Within DD-PBE0 on HSE06 geometries, Ru_Ti in rutile TiO2 (charge 0, spin 1, about D2h symmetry, nucleus: Ti with 6 O at 1.91 to 1.99 Å, 2.93 Å from the atom with the most spin, mean of 2 alike) (remark: not checked against measurements; the sign means little, as η is near 1) is found to have a ⁴⁷Ti quadrupolar coupling constant of -14.3 MHz.